First-principles data

GGA-PBE gives Ta3Nb3C2N4 (No. 8) a DOS near EF (about ±0.4 eV) of 0.336 states/eV per atom.
DFT-LDA gives Nb2WMoSe8 (Imm2) a DOS near EF (about ±0.4 eV) of 0.398 states/eV per atom.
LAK predicts that WMo3STe7 (No. 6) (applied [010]–[001] shear of +2.25%) has a DOS near EF (about ±0.4 eV) of 0.249 states/eV per atom.
GGA-PBEsol gives CaMg4Zr (No. 187) a DOS near EF (about ±0.4 eV) of 0.987 states/eV per atom.
vdW-DF2 gives Ti3Ta2Nb3C4 (No. 156) ((0001)-plane biaxial strain: +3.6%, cell clamped out of plane) a DOS near EF (about ±0.4 eV) of 0.788 states/eV per atom.
GGA-PBEsol predicts that Cs3V2CrF12 (No. 38) has a DOS near EF (about ±0.4 eV) of 0.353 states/eV per atom, a near-EF spin polarization of 100 % and a largest local spin magnetic moment μ_spin of 2.358 μ_B.
GGA-PBE predicts that L12 ScPt3 (No. 221) has a DOS near EF (about ±0.4 eV) of 0.609 states/eV per atom.
DFT-LDA predicts that Ti2Mo2SeTe7 (No. 156) (under biaxial strain of -0.8% in the (0001) plane) has a DOS near EF (about ±0.4 eV) of 0.486 states/eV per atom, a total energy per atom referenced to zero strain of 1.393 meV/atom and an average in-plane stress (σxx + σyy)/2 (tensile > 0) of -1.055 GPa.
r2SCAN+rVV10 gives PdNi6Cu2Sn3 (No. 164) (under biaxial strain of -4.5% in the (0001) plane) a DOS near EF (about ±0.4 eV) of 0.498 states/eV per atom, a total energy per atom referenced to zero strain of 62.59 meV/atom and an average in-plane stress (σxx + σyy)/2 (tensile > 0) of -17.61 GPa.
rSCAN gives InAl5N3P3 (No. 156) a DOS near EF (about ±0.4 eV) of 0.057 states/eV per atom.
GGA-PBE predicts that TaNb3Se8 (P2/m) has a DOS near EF (about ±0.4 eV) of 0.640 states/eV per atom.
PBE+rVV10L predicts that RuNb2CN2 (No. 12) (at 8 GPa) has a DOS near EF (about ±0.4 eV) of 0.426 states/eV per atom.
GGA-PBEsol gives Ta2NbN3 (P3) a DOS near EF (about ±0.4 eV) of 0.120 states/eV per atom.
optB88-vdW gives AuAg9In2 (No. 65) (under biaxial strain of +2.4% in the (001) plane) a DOS near EF (about ±0.4 eV) of 0.299 states/eV per atom.
PBE+D3(BJ) predicts that W3NbS7Se (No. 156) (under biaxial strain of +1% in the (0001) plane) (remark: doubtful) has a DOS near EF (about ±0.4 eV) of 0.191 states/eV per atom.
DFT-LDA predicts that Ti3C2Si MAX phase has a DOS near EF (about ±0.4 eV) of 0.315 states/eV per atom.